the gas-phase dissociative ionization e⁻ + GeCl3(OCH2CF3) → GeCl3 + OCH2CF3⁺ (rearranged) + 2 e⁻
functional: r²SCAN-D4//ωB97X-D3(BJ)
remark: not checked against measurements
reaction threshold energy from thermochemistry at 0 K: 11.31 eV

gas-phase dissociative ionization e⁻ + SbH2(NEtMe) → SbH(NEtMe) + H⁺ + 2 e⁻
functional: CCSD(T)//ωB97X-D3(BJ)
remark: not checked against measurements
reaction threshold energy from thermochemistry at 0 K: 16.25 eV

the gas-phase ion-pair formation e⁻ + W(C6H6)(CO)3 → W(C6H6)(CO)2⁻ + CO⁺ + e⁻
functional: PBE0-D3(BJ)//ωB97X-D3(BJ)
remark: not checked against measurements
reaction threshold energy from thermochemistry at 0 K: 15.29 eV

gas-phase dissociative ionization e⁻ + BCl2(dmp) → BCl(dmp) + Cl⁺ + 2 e⁻, dmp: 3-dimethylaminopropyl
functional: PBE0-D3(BJ)//ωB97X-D3(BJ)
remark: not checked against measurements
reaction threshold energy from thermochemistry at 0 K: 17.93 eV

gas-phase dissociative ionization e⁻ + PdCp(OH) → Pd(OH)⁺ + Cp + 2 e⁻
functional: B2GP-PLYP-D3(BJ)//ωB97X-D3(BJ)
remark: not checked against measurements; a ground state's spin is unsure
reaction threshold energy from thermochemistry at 0 K: 11.56 eV

gas-phase dissociative electron attachment e⁻ + SiMe2(NCO) → SiMe(NCO)⁻ + CH3
functional: CCSD(T)//ωB97X-D3(BJ)
remark: not checked against measurements
reaction threshold energy from thermochemistry at 0 K: 1.48 eV

gas-phase dissociative ionization e⁻ + Cu(acac)(CNMe) → Cu(acac)⁺ + CNMe + 2 e⁻, CNMe: methyl isocyanide, acac: acetylacetonato
functional: r²SCAN-D4//ωB97X-D3(BJ)
remark: not checked against measurements; the double hybrid and the other functionals disagree
reaction threshold energy from thermochemistry at 0 K: 9.46 eV

gas-phase dissociative electron attachment e⁻ + TaCl(OEt) → TaCl + OEt⁻
functional: PBE0-D3(BJ)//ωB97X-D3(BJ)
remark: not checked against measurements; a ground state's spin is unsure
reaction threshold energy from thermochemistry at 0 K: 3.89 eV